Calculated properties

Cd1 F6 K1 Tl1 (space group P312) by r2SCAN -> electron effective mass for density of states calculations 0.78 m_0, effective conduction band density of states (300 K) 1.7e+19 cm^-3, energy separation between the two lowest conduction bands 3.93 eV, effective mass of holes 10 m_0, hole density-of-states effective mass 13 m_0, valence-band effective DOS at room temperature 1.1e+21 cm^-3
Pd1 Sc1 Zn1 (space group P6̄2m) by r2SCAN -> CIE L* 80, a* coordinate in CIELAB color space 0.00, CIELAB yellow-blue coordinate b* 9, C* value in CIELAB color space 9
MnPtGa (space group P-6m2) by r2SCAN -> DOS(E_F) (with SOC) 0.37 per eV per atom
Ga3 Ge2 Ru1 Sc1 Y2 (space group Amm2) by r2SCAN -> volume per atom 19 Å³ per atom